Calculated properties

With r2SCAN meta-GGA, we obtain for Cl_i migration in 4H-SiC (path: the lowest for long-range travel within one plane, charge -1) (remark: a rival form or path lies close; not checked against measurements) a ΔP_min, lowest principal value of the transition-state elastic dipole tensor less the orientational average of the ground-state one (P > 0 for expansion) of -2.5 eV, an intermediate principal value of the saddle-point elastic dipole tensor relative to the orientation-averaged ground state (positive = expansive) of -1.6 eV and a largest eigenvalue of ΔP_ij = P_ij(saddle) − ⟨P_ij(ground state)⟩ averaged over orientations (positive for lattice expansion) of 9.8 eV.